At the CAM-B3LYP level, Ac2SeTeH2 (P-3m1) shows a theoretical VBM–CBM gap of 5.98 eV.

According to vdW-DF2, the (11-20) face of Ge4C (R-3m) (5.6 Å thick) has a theoretical VBM–CBM gap of 0.00 eV.

At the SCAN level, SrLiTeF (P4/nmm) shows a theoretical VBM–CBM gap of 3.09 eV.

According to r2SCAN, the (100) face of CaAg2SiSe4 (I222) (10.6 Å thick) (remark: doubtful: the cells may differ in a second way, such as a distortion that only some of them made, so their differences needn't come from the stated change) has a theoretical VBM–CBM gap of 0.98 eV.